Simulation summary

The (11-20) surface plane of Ni2CuAl2 (space group No. 160) (5.3-Å-thick slab) was studied in DFT-HSE06, where its WF equals 4.26 eV.
ordered YTa0.5Nb1.5Ge2 (space group No. 21) was studied in SOGGA (remark: doubtful: it includes the strain energy of another functional's geometry), where its enthalpy of mixing ΔH_mix from the I4/mmm end members YTa2Ge2 and YNb2Ge2 equals -0.013 meV per atom.
The (11-20) surface plane of SrNiGe2 (space group No. 166) (6.0-Å-thick slab) was studied in DFT-HSE06 (remark: doubtful: it includes the strain energy of another functional's geometry), where its specific surface energy equals 0.87 J/m2.
Within OFR2, the (110) surface plane of MgIr4 (space group No. 87) (4.3-Å-thick slab) (remark: doubtful: it includes the strain energy of another functional's geometry) is found to have a specific surface energy of 2.75 J/m2.
A neutral Sn vacancy (8-fold site) in Pt3Sn2 (space group Cmcm) (30-atom cell, Pt-rich) was studied in DFT-r2SCAN, where its E_form equals 1.12 eV.
MnAl12 (space group Im-3) was studied in r²SCAN+rVV10, where its density of states within about 0.4 eV of the Fermi energy equals 0.282 states/eV per atom.
Within DFT-r2SCAN, a neutral Hf-on-Ir antisite in HfFeIr2Co2Ga2 (space group P-4m2) (32-atom cell, from the pure elements) (remark: doubtful: it includes the strain energy of another functional's geometry) is found to have an E_form of 2.51 eV.
Within DFT-HSE06, Pd2As3N (space group No. 4) (remark: doubtful: it includes the strain energy of another functional's geometry) is found to have an enthalpy of formation of 0.05 eV/atom.
Within HSE12s, the (010) surface plane of ordered AlP0.4As0.4Sb0.2 (space group No. 8) (8.0-Å-thick slab) is found to have an ionization energy of 5.87 eV.
A two-dimensional crystal of SnTiNb2S8 (space group No. 5) (1-layer slab) was studied in PET-OMAD-S (machine-learned potential) (remark: doubtful: it includes the strain energy of another functional's geometry), where its enthalpy of formation equals -0.91 eV/atom.
The (100) surface plane of K2TlPO4 (space group No. 44) (11.3-Å-thick slab) was studied in DFT-PBEsol, where its ionization energy equals 4.76 eV.
Within BEEF-vdW, the (001) surface of TaNb2Ge6 (space group C222) (20.2 Å film) (remark: doubtful: it includes the strain energy of another functional's geometry) is found to have a specific surface energy of 1.72 J/m2.
Within DFT-r2SCAN, KMo3Te3 (space group No. 176) is found to have a stiffness matrix element C44 of 17.60 GPa, a ν (Hill average) of 0.245, a longitudinal wave speed c_L in a polycrystal of 2.996 km/s, a v_t (polycrystal) of 1.740 km/s and a θ_D from the mean sound velocity of 190.7 K.
A two-dimensional crystal of ScSb3Se4Te2 (space group No. 8) (N = 2 layers) was studied in r²SCAN+D3(BJ), where its cleavage energy equals 0.42 J/m2.
Within DFT-r2SCAN, Bi replacing As in La4Ge2As (space group No. 122) (site fraction 1/4) is found to have a cell length a of 9.408 angstrom, a unit-cell parameter c of 9.368 angstrom, an average of the 8 shortest interatomic distances from the doping site of 3.360 angstrom and a relative change in volume per atom of 1.855 %.
The (110) surface of TaPt2 (space group I4/mmm) (4.8 Å film) was studied in DFT-PBEsol, where its computed E_g equals 0.00 eV.